{"formula": "NaZn2AlS4", "sg": "I-42m", "xc": "DFT-PBEsol", "mean atomic volume [Å³/atom]": 20.8}